Simulation summary

compound & symmetry & case & theory & remark & result \\
\hline
non-crystalline ZrSiO₄ & - & reaction Si-O + H2 → Si-H + H-O of one molecule with one Si-O bond, reaction at Si in 4-fold O coordination, cleaving a representative 1.65 Å bond to O that is linked to 1 Si and 2 Zr at 98° and 139° to the cleaved bond & transition-state theory on r2SCAN+rVV10 & not checked against measurements; a learned potential made the glass; the search is unsure in glasses with a metal; the attacked bond doesn't fully break; no tunnelling or back reaction & common logarithm of the rate per bond in s⁻¹ at sorption equilibrium with 1 bar of gas at 400 °C -12.5; common logarithm of the rate per bond in s⁻¹ at sorption equilibrium with 1 bar of gas at 900 °C -4.3 \\
polar orthorhombic (Pca21) ZrO2 with Sr on 3.12% of the cation sites and Nb on 6.25% of the cation sites & - & stress-free, one quasi-random Zr29Nb2SrO64 cell & r2SCAN+rVV10 & not checked against measurements & a 5.279 Å; lattice parameter b 5.066 Å; c lattice parameter 5.092 Å \\
(0001) surface of β-Si₃N₄ covered with NH₂ (6.0 nm⁻²) and NH (6.0 nm⁻²) & - & reaction N-Ta(NH2)2(NMe2)2* + NH3 → N-Ta(NH2)3(NMe2)* + HNMe2 (co-reactant's ligand exchange; following N-H* + Ta(NMe2)5 → N-Ta(NMe2)4* + HNMe2 and then N-Ta(NMe2)4* + NH3 → N-Ta(NH2)(NMe2)3* + HNMe2 and then N-Ta(NH2)(NMe2)3* + NH3 → N-Ta(NH2)2(NMe2)2* + HNMe2; the grafted Ta is bonded to one NH of the surface), cell area 1.50 nm² & HSE06-D3(BJ)//r2SCAN+rVV10 & not checked against measurements & reactant Ead (negative for exothermic adsorption) -0.44 eV; E_rxn (non-interacting reactants to non-interacting products) 0.03 eV; energy change on going from infinitely separated reactants to surface-bound products, before any desorb 0.19 eV \\
Ru₂Si & Pnma & free-standing wire, 0.61 nm across and running along [100],, 12 atoms/cell, cell formula Ru₈Si₄ & PBEsol on rescaled r2SCAN geometries & functionals differ widely on its moments & Fermi-level DOS per atom 1.93 states/(eV atom) \\